First-principles data

Compound, System, Functional, Remark, Forward activation energy [eV], Reverse activation energy from the adsorbed products [eV]
amorphous SiO2 with 4.1 OH groups per square nanometer, "reaction O-H* + O-VCl3* → (O)2VCl2* + HCl (later ligand exchange; following O-H* + VCl4 → O-VCl3* + HCl; the grafted V is bonded to one O and one OH of the surface), lateral cell area of 1.45 nm²", HSE06-D3(BJ)//r²SCAN+rVV10, r2SCAN+rVV10 missed its lab check on barriers; one patch of a glass that a learned potential made, 0.87, 0.55